Q: What does HSE give for neutral antisite Ru on the Ti sublattice in K₂TiRuO₆ (space group Fm3̄m) (pure-element reservoirs, 40-atom supercell) (remark: doubtful: it includes the strain energy of another functional's geometry)?
A: The E_f is 6.53 eV.

Task: estimate the HSE result for neutral antisite Mg on the Zn sublattice (site 1 of 2) in ordered Mg₀.₅Zn₀.₅O (space group P4̄2₁m) (pure-element reservoirs, 32-atom supercell).
Answer: E_f -2.25 eV

Task: estimate the MACE-MPA-0+D3(BJ) (machine-learned potential) result for a neutral vacant Se site in GeSeTe (space group C2) (pure-element reservoirs, 36-atom supercell).
Answer: E_f 0.97 eV

Task: estimate the GGA-PBEsol result for a neutral vacant Ir site in MnIr₃ (space group Pm3̄m) (32-atom supercell, Ir-rich conditions).
Answer: E_f 2.43 eV